DFT results

- Pt2Si (I4/mmm), (110) biaxial strain, ε = +2.4%: PET-MAD-S 1.6 (machine-learned potential) (remark: doubtful; without LO-TO splitting) top zone-centre optical mode 305 cm-1
- PbO, two-dimensional (2D) nanosheet, strained +1.5% along both in-plane axes: MACE-MPA-0 (machine-learned potential) (remark: without LO-TO splitting) top zone-centre optical mode 397 cm-1
- FeB-type TiSi (Pnma), +3% uniaxial strain parallel to [001]: DFT (PBE) (remark: without LO-TO splitting) top zone-centre optical mode 443 cm-1
- Ge5SiN8 (I-4): DFT (PBE) (remark: without LO-TO splitting) top zone-centre optical mode 843 cm-1